First-principles data

compound  space group  case  functional  remark  ¹⁴N principal hyperfine coupling constant (smallest in magnitude) [MHz]  ¹⁴N principal hyperfine coupling constant (middle by magnitude) [MHz]  A(¹⁴N) principal value (largest in magnitude) [MHz]  core-polarization contribution to the ¹⁴N isotropic hyperfine coupling constant [MHz]
beta-silicon nitride  P63/m  Pt interstitial, charge -1, spin 1/2, about C3h symmetry, nucleus: N with 3 Si at 1.73 to 1.74 Å, 5.42 Å from the atom with the most spin, mean of 6 alike  HSE06  this charge is never the stable one  0.84  0.85  1.18  -0.06